At the DFT (r2SCAN) level, the (001) surface plane of AlAuS2 [C2/c] (film thickness 5.8 Å) shows an E_surf of 0.30 J/m². At the DFT (PBEsol) level, the (100) surface plane of SnPbSe2 [P4/nmm] (film thickness 6.5 Å) shows an E_surf of 0.48 J/m². According to DFT (r2SCAN), the (001) surface plane of FePSe [P21/c] (film thickness 10.6 Å) has an E_surf of 0.62 J/m². At the HISS+SOC level, the (010) surface of Ga5AlP4As2 [Cm] (17.5 Å film) (remark: doubtful: it includes the strain energy of another functional's geometry) shows an E_surf of 0.83 J/m². According to DFT (PBEsol), the (100) surface plane of SnPd2La2 [P4/mbm] (film thickness 11.7 Å) has an E_surf of 1.24 J/m². According to DFT (PBEsol), the (101) surface plane of Rh2IrTa3 [P4/mmm] (film thickness 5.5 Å) has an E_surf of 3.01 J/m². According to MACE-MPA-0 (machine-learned potential), the (0001) surface plane of AlFe2 [P-3m1] (film thickness 5.1 Å) has an E_surf of 2.39 J/m². At the vdW-DF3-opt1 level, the (0001) surface plane of Al3Rh2 [P-3m1] (film thickness 10.2 Å) (remark: doubtful: it includes the strain energy of another functional's geometry) shows an E_surf of 1.66 J/m². At the DFT (r2SCAN) level, the (110) surface of AuGa [Pnma] (4.7 Å film) shows an E_surf of 0.82 J/m². At the TM level, the (10-10) surface plane of Cd6S2Se3Te [P31m] (film thickness 19.3 Å) (remark: doubtful: it includes the strain energy of another functional's geometry) shows an E_surf of 0.36 J/m². According to HSE12, the (001) surface plane of Ir2Cr [Cmcm] (film thickness 6.4 Å) (remark: doubtful: it includes the strain energy of another functional's geometry) has an E_surf of 2.79 J/m². At the DFT (PBEsol) level, the (110) surface plane of GaMn2Cr [P4/mmm] (film thickness 6.0 Å) (remark: doubtful) shows an E_surf of 2.15 J/m². At the r2SCAN+rVV10 level, the (001) surface plane of CrLa2O6 [C2/c] (film thickness 16.0 Å) shows an E_surf of 0.91 J/m². According to r2SCAN+SOC, the (10-10) surface plane of Pd6Ge2S [P-62m] (film thickness 6.0 Å) (remark: doubtful: it includes the strain energy of another functional's geometry) has an E_surf of 1.43 J/m². According to hybrid DFT (HSE06), the (0001) surface plane of Zn3Au3Ca [P63/m] (film thickness 6.3 Å) (remark: doubtful: it includes the strain energy of another functional's geometry) has an E_surf of 0.85 J/m². At the DFT (PBEsol) level, the (010) surface of Ti3Nb [Amm2] (6.3 Å film) shows an E_surf of 2.07 J/m².